crystal; symmetry; case; functional; remark; result
fcc Al; -; substitutional cadmium (Cd(Al)), 1.85% Cd; GGA-PBEsol; doubtful: the k-mesh, or the interpolation on it, may be too coarse; electronic density of states near the Fermi level (within about 0.4 eV) 0.349 states/eV per atom
cubic TaC; -; nitrogen substituting for carbon (N(C)), 1 in 16; r2SCAN meta-GGA; -; electronic density of states near the Fermi level (within about 0.4 eV) 0.284 states/eV per atom
ZrSnSe4; P2/m; tellurium substituting for selenium (Te(Se)) (next to 2 Sn and 1 Zr), 1 in 16; DFT-LDA; -; electronic density of states near the Fermi level (within about 0.4 eV) 0.292 states/eV per atom
Ta3Ti5Si8; Pmm2; -; rVV10; -; electronic density of states near the Fermi level (within about 0.4 eV) 0.595 states/eV per atom
BAlIn2Sb2As2; Amm2; -; GGA-PBEsol; -; "electronic density of states near the Fermi level (within about 0.4 eV) 0.127 states/eV per atom; E_mix (ref. BAl3Sb2As2 and BIn3Sb2As2, both Amm2) -3.410 meV atom⁻¹"
MoSi; P213; gallium substituting for silicon (Ga(Si)), 25% Ga; WC; doubtful: the average over energy may be far from the value at the Fermi level itself, and can even change the other way; electronic density of states near the Fermi level (within about 0.4 eV) 0.606 states/eV per atom
GeSi2C2Sn; P3m1; neutral tin monovacancy (V(Sn)), 24-atom cell; PBE+D3(BJ); -; electronic density of states near the Fermi level (within about 0.4 eV) 0.227 states/eV per atom
Rb; P1; neutral lattice vacancy (V(Rb)) (site 1 of 8), 24-atom cell; GGA-PBE; -; electronic density of states near the Fermi level (within about 0.4 eV) 0.902 states/eV per atom
ZrTiN2; Cmmm; -; DFT-LDA; -; electronic density of states near the Fermi level (within about 0.4 eV) 0.365 states/eV per atom
CdSiH6; R-3; neutral silicon monovacancy (V(Si)), 32-atom cell; GGA-PBE; -; electronic density of states near the Fermi level (within about 0.4 eV) 0.139 states/eV per atom
CdB4Sn; Pmmm; Al substituting for Cd, 1 in 4; r2SCAN+rVV10; -; electronic density of states near the Fermi level (within about 0.4 eV) 0.254 states/eV per atom
GeSi5C5Sn; P3m1; -; GGA-PBEsol; -; electronic density of states near the Fermi level (within about 0.4 eV) 0.121 states/eV per atom
Mo3B2; P4/mbm; neutral hydrogen at an interstitial site (H(i)), 30-atom cell; GGA-PBE; -; electronic density of states near the Fermi level (within about 0.4 eV) 0.528 states/eV per atom
NbSiC2; P3m1; neutral silicon monovacancy (V(Si)) (site 2 of 2), 32-atom cell; GGA-PBE; -; electronic density of states near the Fermi level (within about 0.4 eV) 0.326 states/eV per atom
TiTaNbAl9; Fmm2; In substituting for Al (next to 8 Al, 2 Ta and 2 Ti), 11.1% In; DFT-LDA; -; electronic density of states near the Fermi level (within about 0.4 eV) 0.276 states/eV per atom
Si5C4Ge; Cm; nitrogen substituting for carbon (N(C)) (site 3 of 4), 1 in 12; r2SCAN meta-GGA; -; electronic density of states near the Fermi level (within about 0.4 eV) 0.128 states/eV per atom
Co2Si; Pnma; -; DFT-LDA; -; "electronic density of states near the Fermi level (within about 0.4 eV) 0.997 states/eV per atom; spin polarization around the Fermi energy -15.35 %; largest on-site spin moment 0.488 Bohr magnetons"
Hf3As2S3; P-62m; germanium substituting for arsenic (Ge(As)), 1 in 6; GGA-PBE; -; electronic density of states near the Fermi level (within about 0.4 eV) 0.233 states/eV per atom
GaB5P3As3; P3m1; -; r2SCAN meta-GGA; -; electronic density of states near the Fermi level (within about 0.4 eV) 0.115 states/eV per atom
CuS2; Pa-3; P substituting for S, 1 in 16; GGA-PBE; -; electronic density of states near the Fermi level (within about 0.4 eV) 0.481 states/eV per atom
Hf2Al3NbC6; C2; -; GGA-PBE; -; "electronic density of states near the Fermi level (within about 0.4 eV) 0.411 states/eV per atom; E_mix (ref. Hf5NbC6 and Al5NbC6, both C2/m) 108.1 meV atom⁻¹"
Fe5Co2Pd3; P4/mmm; -; GGA-PBEsol; -; "electronic density of states near the Fermi level (within about 0.4 eV) 0.878 states/eV per atom; spin polarization around the Fermi energy -62.49 %; largest on-site spin moment 3.001 Bohr magnetons"
Ni3Cd2Sn2; C2/m; indium substituting for tin (In(Sn)), 25% In; DFT-LDA; -; electronic density of states near the Fermi level (within about 0.4 eV) 0.629 states/eV per atom
TiSnS4; C2/m; gallium substituting for titanium (Ga(Ti)), 25% Ga; DFT-LDA; doubtful; electronic density of states near the Fermi level (within about 0.4 eV) 0.305 states/eV per atom
Ga6AsP2Sb3; P31m; -; r2SCAN meta-GGA; -; electronic density of states near the Fermi level (within about 0.4 eV) 0.042 states/eV per atom
PtPdSi; I-4m2; neutral silicon-on-platinum antisite (Si(Pt)), under +3% of biaxial strain in the (001) plane, 24-atom cell; GGA-PBEsol; -; electronic density of states near the Fermi level (within about 0.4 eV) 0.428 states/eV per atom
PbGe7; Pmm2; -; r2SCAN meta-GGA; -; electronic density of states near the Fermi level (within about 0.4 eV) 0.053 states/eV per atom
HfPtSe4; P-3m1; -; rev-vdW-DF2; -; electronic density of states near the Fermi level (within about 0.4 eV) 0.146 states/eV per atom
IrPt; R-3m; neutral platinum-on-iridium antisite (Pt(Ir)), 32-atom cell; r2SCAN meta-GGA; -; electronic density of states near the Fermi level (within about 0.4 eV) 1.262 states/eV per atom
NbSi2; P3112; -; GGA-PBE; -; electronic density of states near the Fermi level (within about 0.4 eV) 0.328 states/eV per atom
Ag5Pb2O6; P-31m; neutral O vacancy, 26-atom cell; DFT-LDA; -; electronic density of states near the Fermi level (within about 0.4 eV) 0.189 states/eV per atom
Au2Bi; Fd-3m; neutral gold monovacancy (V(Au)), 24-atom cell; MS2; doubtful; electronic density of states near the Fermi level (within about 0.4 eV) 0.286 states/eV per atom